Simulation summary

r2SCAN gives TlZnGaO4 (R3m, rhombohedral) an effective mass of conduction electrons within the a–b plane of 0.19 mₑ and a m_e* along c of 0.20 mₑ.
r²SCAN+rVV10 gives Fr2AgScBr6 (Fm-3m) a conduction-band effective mass of 6.10 mₑ.
r²SCAN+rVV10 gives C16H16BrNO2 (P-1, triclinic) a 2p orbital population per C atom (occupied states) of 2.7, a centroid of the occupied C 2p PDOS (E_VBM = 0) of -5.50 eV, a 1s orbital population per H atom (occupied states) of 0.7, a centroid of the occupied H 1s PDOS (E_VBM = 0) of -5.83 eV, a 2p orbital population per O atom (occupied states) of 4.2 and a centroid of the occupied O 2p PDOS (E_VBM = 0) of -5.47 eV.
r2SCAN gives Cr2Rh2C (R-3m, rhombohedral) a bulk modulus of 234 GPa.